r2SCAN meta-GGA gives BaPdAuAl2 in P4/nmm a reflectance (450 nm) of 60 %, a reflectance (550 nm) of 63 %, a reflectance (633 nm) of 68 % and a reflectance (650 nm) of 68 %.
r2SCAN meta-GGA predicts that Ni2Sc4C5 in #25 has a reflectance (450 nm) of 38 %, a reflectance (550 nm) of 46 %, a reflectance (633 nm) of 47 % and a reflectance (650 nm) of 47 %.